Computed values

monoclinic Ga2O3, C substitutional on O paired with interstitial H (C_O–H_i), on the O site with 3 Ga neighbours at a mean 1.91 Å, net spin 1 μB at charge 0 and 0 μB at charge -1 | r2SCAN meta-GGA (remark: one charge is never the lowest (negative U); such energies were too low in their lab check) | vertical PL energy, conduction band electron captured by the defect at q = 0: 0.27 eV | Franck-Condon photoionization energy for electron release from charge -1: 2.28 eV
monoclinic ZrO2 [P21/c], C on O's site next to Y on Zr's site, charge 0, spin 1/2, on the O site with 3 Zr at a mean 2.09 Å, about C1 symmetry, nucleus: O with 3 Zr at 2.07 to 2.10 Å, 2.77 Å from the atom with the most spin | HSE06 hybrid DFT | ¹⁷O A-tensor eigenvalue of smallest magnitude: -8.50 MHz | ¹⁷O HFC principal value Aii (second largest in magnitude): -8.60 MHz | ¹⁷O principal hyperfine coupling constant (largest in magnitude): -21.4 MHz | core-polarisation term of the isotropic ¹⁷O HFCC: 3.28 MHz
reaction RuCp2* → Ru(cyclo[CCHCHCHCH])(Cp)* + H* on Ru(10-15) precovered with 1.8 (Cp) per nm², 1.69 nm² cell | harmonic transition-state theory on optB88-vdW//rev-vdW-DF2 (remark: the same calculation in rev-vdW-DF2 missed its lab check on clean surfaces' barriers; an adsorbate's ring lies on the surface, and has nearly left its metal; may be too fast, as any rise to the separated fragments isn't counted) | log10 k_fwd (s⁻¹) at 200 °C: 10.0 | log10 k_fwd (s⁻¹) at 300 °C: 10.6 | log10 k_fwd (s⁻¹) at 400 °C: 11.0
bare (10-10)-oriented AlN substrate, etch step *Al + *NH2 + HF(g) → *Al-F + NH3(g) (HF turning NH2 into NH3; once the site has reacted with 2 HF), 0.93 nm² cell | HSE06-D3(BJ)//r²SCAN+rVV10 | calculated Eg of the thin slab before reaction, surface states included: 3.98 eV | energy of the highest occupied state of the initial slab, referenced to vacuum: -7.23 eV | position of the slab's lowest empty level prior to reaction, with the vacuum level set to zero: -3.25 eV | calculated thin-slab band gap including surface states after the reaction step and removal of any gaseous product: 3.99 eV | highest occupied eigenvalue of the reacted slab, referenced to the vacuum level, with no gas-phase products present: -7.62 eV | vacuum-aligned lowest unoccupied level of the product slab, free of gaseous products: -3.63 eV
one palladium atom incorporated substitutionally on the silicon sublattice of TiSi2 (C54 phase) 0.5 Å below the Si/Ti-terminated (131) surface, axes a < b < c | BEEF-vdW on rescaled rev-vdW-DF2 geometries (remark: the same calculation in rev-vdW-DF2 missed its lab check on pure metals) | E_f(Pd_Si) with respect to solid Pd and Si: -0.13 eV | seg. energy (ref. like site at depth 4.6 Å, negative favors this site): -1.41 eV
amorphous InGaZnO_x (In/Ga/Zn molar ratio 2/1/1), In atom (bonded to 6 O; 3.93 Å from the defect) at an O vacancy (charge +2; the missing O was bonded to 2 In and 1 Ga; nearest metals In at 2.0 Å, In at 2.3 Å, Ga at 2.5 Å, In at 3.1 Å and In at 3.4 Å) | r2SCAN meta-GGA (remark: such values missed their lab check, which had only other elements; a learned potential made the glass; includes a lasting rearrangement of the glass) | ¹¹⁵In quadrupolar coupling constant C_Q: -157 MHz | asymmetry parameter of the nuclear quadrupole interaction: 0.21
In3AlAs4 [P-43m, no. 215], Nb substitutional on In (Nb_In), an ordered alloy | r²SCAN+rVV10 with HSE06 band edges (remark: such peaks were too low in GaN) | peak photon energy emitted if hole capture by the 0 charge state is radiative: 0.49 eV
β-Si3N4, O substitutional on N paired with a vacancy on the N sublattice (O_N–V_N), on the N site with 3 Si neighbours at a mean 1.73 Å and the N site with 3 Si neighbours at a mean 1.74 Å, net spin 0 μB at charge +2 and 1 μB at charge +1, in a metastable form at charge +2 | r2SCAN meta-GGA (remark: one charge is never the lowest (negative U); the pair isn't bound at some charges; this method missed its lab check) | double donor level (2+/1+) above Ev: 1.11 eV | double donor level (2+/1+) below Ec: 3.88 eV
gaseous TaF2Cl3, name: trichlorodifluorotantalum | G0W0@ωB97X-D3(BJ)//ωB97X-D3(BJ) (remark: not checked against measurements) | ionisation energy of occupied level 7, counted from the highest, degenerate levels grouped: 15.4 eV | ionisation energy of occupied level 8, counted from the highest, degenerate levels grouped: 16.3 eV | ionisation energy of occupied level 9, counted from the highest, degenerate levels grouped: 17.6 eV | ionisation energy of occupied level 10, counted from the highest, degenerate levels grouped: 25.5 eV | ionisation energy of occupied level 11, counted from the highest, degenerate levels grouped: 35.8 eV | ionisation energy of occupied level 12, counted from the highest, degenerate levels grouped: 36.8 eV
Si-I, Cd at a substitutional site (Cd_Si), net spin 2 μB at charge 0 and 1 μB at charge -1 | DD-r²SCAN + one-dimensional multiphonon theory with HSE06 coupling (remark: the spin is unsure; the carrier changes its orbital on the way; from an extrapolated curve; other routes probably dominate; such values missed their lab check badly, and real capture can be far faster) | direct nonradiative multiphonon hole capture cross section at T = 300 K, initial charge state -1: 1e-18 cm²
amorphous In-Ga-Zn oxide (In:Ga:Zn = 3:2:1), Zn atom (bonded to 4 O; 3.71 Å from the defect) at an O vacancy with one H 2.8 Å away (charge -1; as H on metal; the missing O was bonded to 4 In; the metals nearest to the vacant site are In at 1.7 Å, In at 2.0 Å, In at 2.2 Å, In at 2.4 Å and Ga at 3.4 Å) | HSE06 on r²SCAN geometries (remark: such values missed their lab check; a learned potential made the glass; it may ionize in a larger cell; metals trap two of the electrons, and in HSE06 such forms are almost never as stable as charge +1; the sign means little, as η is near 1) | C_Q (e²qQ/h) of ⁶⁷Zn: -22.8 MHz
amorphous In-Ga-Zn oxide (In:Ga:Zn = 5:1:6), O atom (bonded to 1 In and 2 Zn; 2.79 Å from the defect) at an O vacancy (charge +2; the missing O was bonded to 3 In and 1 Ga; nearest metals In at 2.4 Å, In at 2.5 Å, Ga at 2.6 Å, In at 2.8 Å and Zn at 3.4 Å) | HSE06 on r²SCAN geometries (remark: such values missed their lab check; a learned potential made the glass) | C_Q (e²qQ/h) of ¹⁷O: 4.46 MHz